Calculated properties

1. NiAg5In4 [C2/m], +2.4% biaxial strain in the (001) plane: HSE06 density of states within about 0.2 eV of the Fermi level 0.361 states/eV per atom, mean in-plane stress, positive in tension 1.868 GPa
2. CoB (cobalt monoboride) [No. 141], (001) biaxial strain, ε∥ = +1%, ε⊥ = 0: r²SCAN density of states within about 0.2 eV of the Fermi level 0.634 states/eV per atom, energy relative to the unstrained cell 3.199 meV/atom, mean in-plane stress, positive in tension 6.509 GPa
3. Ru4NiAl5 [C2/m], -3% uniaxial strain along [010]: PBEsol density of states within about 0.2 eV of the Fermi level 0.538 states/eV per atom, energy relative to the unstrained cell 11.41 meV/atom, uniaxial stress, positive in tension -9.407 GPa
4. ScCoZn [No. 74]: MS-B86bl density of states within about 0.2 eV of the Fermi level 0.626 states/eV per atom
5. Mn₂Ru₄SiGe [No. 123], lattice parameters set to Mn₂Co₄SiGe values: PBEsol density of states within about 0.2 eV of the Fermi level 0.527 states/eV per atom, spin polarisation near the Fermi level 78.99 %, shear modulus (Hill average) 200.4 GPa, Young's modulus (Hill average) 529.0 GPa, elastic constant C11 793.4 GPa, elastic constant C12 273.8 GPa
6. Pd₅Ag₂Te [No. 107]: MS-B86bl density of states within about 0.2 eV of the Fermi level 0.464 states/eV per atom
7. Hf₂PdN [No. 63], +2% uniaxial strain parallel to [100]: PBEsol density of states within about 0.2 eV of the Fermi level 0.636 states/eV per atom, energy relative to the unstrained cell 3.919 meV/atom, uniaxial stress, positive in tension 4.209 GPa
8. Mg₃Y₃PtCu₂ [No. 189]: MS2 density of states within about 0.2 eV of the Fermi level 0.996 states/eV per atom
9. Pd₂Zn₃ [No. 164]: HSE06 density of states within about 0.2 eV of the Fermi level 0.274 states/eV per atom
10. TiCoAgAl [I-4m2]: HSE12s (remark: doubtful: it relaxed to a cell whose proportions differ from the given one's by over 8%) density of states within about 0.2 eV of the Fermi level 0.612 states/eV per atom, mean Fermi velocity 3.322 10⁵ m/s, shear modulus (Hill average) 31.95 GPa, Young's modulus (Hill average) 87.49 GPa, elastic constant C11 170.6 GPa, elastic constant C12 50.00 GPa
11. D022 VPd₃: AM05 density of states within about 0.2 eV of the Fermi level 0.852 states/eV per atom, mean Fermi velocity 2.854 10⁵ m/s, spin polarisation near the Fermi level 10.42 %, largest spin moment on one atom 0.164 μB
12. Ta₂Ni₂Au [No. 127]: OFR2 density of states within about 0.2 eV of the Fermi level 0.885 states/eV per atom
13. Al₄S₃Se₂Te [No. 8]: rev-vdW-DF2 density of states within about 0.2 eV of the Fermi level 0.121 states/eV per atom
14. MgCuZn₂O₄ [No. 121], at 4 GPa: BEEF-vdW density of states within about 0.2 eV of the Fermi level 0.657 states/eV per atom, spin polarisation near the Fermi level -98.21 %, largest spin moment on one atom 0.556 μB
15. L12 Pt₃Ga, under +2.25% shear between [110] and [001]: PBEsol density of states within about 0.2 eV of the Fermi level 0.648 states/eV per atom, mean Fermi velocity 3.553 10⁵ m/s, energy relative to the unstrained cell 2.542 meV/atom, shear stress 2.529 GPa
16. Y2Cu2In [P4/mbm], +2.4% uniaxial strain along [110], other dimensions held: PBEsol density of states within about 0.2 eV of the Fermi level 0.778 states/eV per atom, energy relative to the unstrained cell 4.240 meV/atom, uniaxial stress, positive in tension 2.749 GPa
17. Ag₂Au₆GeSb [No. 5], lattice parameters set to Ag₂Au₆InSb values: r²SCAN density of states within about 0.2 eV of the Fermi level 0.250 states/eV per atom
18. Ti3Te [Pm-3n], -1% uniaxial strain along [001]: r²SCAN density of states within about 0.2 eV of the Fermi level 1.423 states/eV per atom, energy relative to the unstrained cell 0.989 meV/atom, uniaxial stress, positive in tension -1.805 GPa
19. CaMg₆Lu [No. 187]: r²SCAN density of states within about 0.2 eV of the Fermi level 0.692 states/eV per atom, shear modulus (Hill average) 16.29 GPa, Young's modulus (Hill average) 42.71 GPa, elastic constant C11 55.44 GPa, elastic constant C12 39.77 GPa, elastic constant C13 16.06 GPa
20. In₂AlAs₂Sb [No. 164]: vdW-DF3-opt1 density of states within about 0.2 eV of the Fermi level 0.470 states/eV per atom
21. Nb₆CuAsP [No. 174]: LDA density of states within about 0.2 eV of the Fermi level 0.902 states/eV per atom
22. Ba₂Au₂Zn [No. 12], -1.6% (001) biaxial strain: r²SCAN density of states within about 0.2 eV of the Fermi level 0.621 states/eV per atom, energy relative to the unstrained cell 1.709 meV/atom, mean in-plane stress, positive in tension -0.599 GPa
23. TaMo₆ [No. 69]: r²SCAN density of states within about 0.2 eV of the Fermi level 0.478 states/eV per atom
24. Nb₅Mn [No. 123]: r²SCAN density of states within about 0.2 eV of the Fermi level 0.922 states/eV per atom
25. ZrVSe₄ [No. 10]: SCAN density of states within about 0.2 eV of the Fermi level 0.334 states/eV per atom, spin polarisation near the Fermi level 61.86 %, largest spin moment on one atom 1.493 μB
26. HfZr₃Sb₂P₂ [No. 156], -0.5% (101̄0) biaxial strain: r²SCAN+SOC density of states within about 0.2 eV of the Fermi level 0.234 states/eV per atom
27. corundum-type V2O3 [R-3c], +0.5% biaxial strain in the (11-20) plane: r²SCAN density of states within about 0.2 eV of the Fermi level 0.500 states/eV per atom, spin polarisation near the Fermi level 100 %, largest spin moment on one atom 1.904 μB, energy relative to the unstrained cell 0.237 meV/atom, mean in-plane stress, positive in tension 0.948 GPa [observed: unstrained V2O3 (R-3c): ordered moment = 1.2 μB (for V)]
28. ScMn₂ [No. 227]: vdW-DF-cx (remark: doubtful) density of states within about 0.2 eV of the Fermi level 1.300 states/eV per atom, largest spin moment on one atom 0.191 μB
29. HfTi5C4 [P3m1], at 16 GPa: HSE06 density of states within about 0.2 eV of the Fermi level 0.192 states/eV per atom
30. MnAu₂Sn [No. 225], -1.5% uniaxial strain parallel to [111]: MS2 density of states within about 0.2 eV of the Fermi level 0.264 states/eV per atom, mean Fermi velocity 8.937 10⁵ m/s, spin polarisation near the Fermi level -29.09 %, largest spin moment on one atom 3.977 μB, energy relative to the unstrained cell 1.338 meV/atom, uniaxial stress, positive in tension -1.715 GPa
31. Ce2Ir3PdSi4 [P-4m2]: HSE12 density of states within about 0.2 eV of the Fermi level 0.395 states/eV per atom, spin polarisation near the Fermi level -8.26 %, largest spin moment on one atom 0.962 μB
32. CaCuSb [P63/mmc]: r²SCAN density of states within about 0.2 eV of the Fermi level 0.121 states/eV per atom